Computed values

formula  method  remark  result
Sm(0001) contact to Ba2PdF6(100)  r²SCAN+rVV10 with HSE06 band edges  this method failed a lab check: a barrier's change between two metals on one substrate; 4f levels left out  φ_Bn 0.625 eV; φ_Bp 3.40 eV
Ga0.125In0.875As/Ga0.25In0.75As, pseudomorphic on InAs(001)  HSE06 + SOC  -  conduction band step from Ga0.125In0.875As to Ga0.25In0.75As 0.0113 eV; valence band step from Ga0.25In0.75As to Ga0.125In0.875As -0.0420 eV; calculated band gap E_g of Ga0.125In0.875As 0.256 eV; calculated band gap E_g of Ga0.25In0.75As 0.226 eV